Simulation summary

rock salt scandium(III) nitride / GGA-PBE / density of states within about 0.2 eV of the Fermi energy 0.021 states/eV per atom / Hill-averaged shear modulus G<sub>H</sub> 155.8 GPa / VRH Young's modulus 370.9 GPa / C11 389.4 GPa / C12 105.0 GPa / C44 165.5 GPa
hexagonal In<sub>6</sub>HgAg [P-6m2, hexagonal], biaxially strained by -1% in the (0001) plane / GGA-PBEsol / density of states within about 0.2 eV of the Fermi energy 0.407 states/eV per atom / strain energy 1.297 meV per atom / mean in-plane normal stress in the tension-positive convention -0.764 GPa